Simulation summary

Formula	Method	Remark	Result
Ti2AlC (0001) deposited on Hf5Te4 (110)	r²SCAN+rVV10	-	work of separation per unit area 2.40 J m⁻²; minimum distance across the interface d_min 2.64 Å; contact potential difference Φ(Ti2AlC) − Φ(Hf5Te4) 1.29 eV
film of hexagonal niobium nitride (10-10) on tetraindium triselenide (010)	r²SCAN+rVV10 with HSE06 band edges	this method failed a lab check: a barrier's change between two metals on one substrate	n-type Schottky barrier height 0.83 eV; p-type Schottky barrier height -0.21 eV
Pnma PtSi(101) on P-4m2 AlInAs2(100) [zincblende (110)]	r²SCAN+rVV10	this method failed a lab check: work of separation	work of separation per unit area 1.58 J m⁻²
Al3Sc(111) on YAlO3(100) (orthorhombic perovskite structure)	r²SCAN+rVV10 with HSE06 band edges	-	n-type Schottky barrier height 2.83 eV
Pnma PbBr2(100) on Fm-3m Rb2PtCl6(110)	r²SCAN+rVV10	-	work of separation per unit area 0.33 J m⁻²; minimum distance across the interface d_min 3.14 Å; dipole potential step across the interface 0.83 eV
YCu2 on germanium (110)	r²SCAN with HSE06 band edges	this method failed its lab check	n-type Schottky barrier height 0.40 eV; p-type Schottky barrier height 0.25 eV
film of LuPd (110) on InSbS3 (001)	r²SCAN+rVV10 with HSE06 band edges	this method failed a lab check: a barrier's change between two metals on one substrate	n-type Schottky barrier height 0.17 eV; p-type Schottky barrier height 1.98 eV
BaMg2As2 (0001)/HfGeTe4 (010)	r²SCAN+rVV10 with HSE06 band edges	-	VBM of BaMg2As2 relative to HfGeTe4 0.26 eV; CBM of BaMg2As2 relative to HfGeTe4 1.18 eV